First-principles data

According to PBEsol ΔSCF on r2SCAN geometries, an arsenic-on-nitrogen substitution adjacent to a lithium interstitial in α-gallium(III) nitride (charge +1, atom: As with 4 Ga at 2.26 to 2.28 Å and 1 Li at 2.56 Å, part of the defect) (remark: such values missed their lab check) has a core-level As 3d binding-energy shift (relative to As on Ga's site at charge +2) of -4.21 eV. At the PBEsol ΔSCF on HSE06 geometries level, an As atom (bonded to 3 Ga at 2.42 to 2.46 Å; 0.0 Å from the defect's centre; 0.7 Å into the GaAs from the interface) at an As dangling bond (backed by three Ga) (charge -1; 0.7 Å into the GaAs from the interface) in a stack of HfO2 on GaAs(110) (remark: atoms' shifts narrowly missed their lab check; one small model of the interface) shows a core-level As 3d binding-energy shift (relative to the same atom without the defect) of -1.09 eV, an initial-state part of the As 3d shift (relative to the same atom without the defect) of -0.86 eV and a final-state (screening) part of the As 3d shift (relative to the same atom without the defect) of -0.23 eV. At the HSE06 ΔSCF on r2SCAN geometries level, an arsenic-on-gallium antisite adjacent to a zinc-on-gallium substitution in zinc-blende gallium(III) arsenide (charge -1, atom: As with 3 Ga at 2.42 to 2.43 Å and 1 Zn at 2.43 Å, 2.4 Å from the defect) (remark: such values missed their lab check; one k-point can split like atoms by about 0.3 eV) shows a core-level As 3d binding-energy shift (relative to the perfect crystal) of -0.50 eV.